Calculated properties

## O3* → O2* + O* on Cu(111)
rev-vdW-DF2 results
remark: not checked against measurements
surface reaction energy ΔE, each adsorbate in its own cell: -1.63 eV

## HfCp(NMe2)3 adsorbed on bare Ta(110), coverage 0.81 per nm², intact
rev-vdW-DF2 results
shortest adsorbate–surface N–Ta distance: 2.25 Å

## near-interface C dangling bond (three C–Si back bonds) in model 3 of polar-face 4H-SiC/SiO2 after F addition, 0.9 Å into the 4H-SiC from interface 2, the C face, (000-1), of 4H-SiC against SiO2
DFT-r2SCAN results
remark: one site in one model; shallow levels aren't counted; a lower structure may be missing
equilibrium defect charge for any Fermi-level position in the band gap of 4H-SiC: 0.00 e

## tin on gallium's site with extra hydrogen near the interface of amorphous SiO2 on amorphous InGaZnO4, model 2, 6.3 Å into the amorphous InGaZnO4 from interface 1
DFT-HSE06 results
remark: one site in one model; binding against interstitial H probably comes from the glass's unlike sites, not an attraction; not checked against measurements
binding energy versus interstitial H 5.0 Å into amorphous InGaZnO4, positive if bound, E_F at the center of the a-InGaZnO4 band gap: 0.56 eV

## incoming H atom adsorbed on Ir(111) with 3.9 CH per nm² already on the surface, 1.03 nm² cell
rev-vdW-DF2 results
shortest H-Ir distance (adsorbate H, surface Ir): 1.60 Å

## dissociative electron attachment to gas-phase AlCl2(NiPr2) yielding Cl⁻ and AlCl(NiPr2)
PBE0-D3(BJ)//ωB97X-D3(BJ) results
remark: not checked against measurements
reaction threshold energy from thermochemistry at 0 K: 1.45 eV

## Mo(CH2CHCH2)(CH2CHCH) adsorbed on Mo(110)
rev-vdW-DF2 results
remark: some starts fell apart, so it may be short-lived
shortest bond between an Mo atom of the adsorbate and an Mo atom of the surface: 2.47 Å
shortest C-Mo distance (adsorbate C, surface Mo): 2.22 Å
shortest H-Mo distance (adsorbate H, surface Mo): 2.10 Å
longest intra-adsorbate Mo-C bond length: 2.37 Å
longest intra-adsorbate C-C bond length: 1.50 Å
longest intra-adsorbate C-H bond length: 1.16 Å

## N on O's site in amorphous In-Ga-Zn oxide (In:Ga:Zn = 2:2:1), at an O site originally bonded to Ga at 1.79 Å, In at 2.10 Å, In at 2.12 Å
DFT-r2SCAN results
remark: a learned potential made the glass; not checked against measurements, and a related check on crystals missed; a single hole may be bound too weakly; one site in one model
charge-state transition level (+/0) under the CBM: 1.51 eV
charge-state transition level (0/-) under the CBM: 0.25 eV
charge-state transition level (+/0) referenced to the VBM: 0.10 eV
charge-state transition level (0/-) referenced to the VBM: 1.36 eV

## cleavage of the Si–Si bond in the Si cluster model SiHF2-SiH3 by aqueous HF2⁻, 3 further explicit waters, etchant at 1 mol/L, associative path
DLPNO-CCSD(T)/CBS//B3LYP-D4 plus ωB97M-V/SMD solvation results
remark: this method missed its lab check; in ωB97M-V/SMD it lies below a neighboring minimum, so is no barrier from that side
Gibbs free energy of the fourth transition state (2 H transfers) relative to the separated reactants at 25 °C: 24.0 kJ mol⁻¹

## O vacancy with added F near the interface of amorphous Al2O3 on β-Ga2O3(-201), 1.1 Å into the β-Ga2O3 from interface 1
DFT-r2SCAN results
remark: one site in one model; not checked against measurements
passivation reaction energy (negative if exothermic) exchanging atoms with F2 molecules (Fermi level at mid-gap of β-Ga2O3): -5.10 eV
passivation reaction energy (negative if exothermic) from HF, releasing 1/2 H2 (Fermi level at mid-gap of β-Ga2O3): -2.28 eV

## Fe3C-type Pt3Si, r2SCAN structure, axes c < a < b
LAK results
mean Fermi velocity v_F: 4.86 ×10⁵ m/s

## Al6Re [Cmcm], interstitial C
DFT-PBEsol results
remark: not checked against measurements; a host atom left its site as it relaxed
E_f − E_f,min for C sites, Al-rich limit bounded by zero native defect formation energy: 0.78 eV
E_f − E_f,min for C sites, Re-rich limit bounded by zero native defect formation energy: 0.00 eV
formation energy relative to the most stable C site, at the midpoint of the chemical potential range: 0.00 eV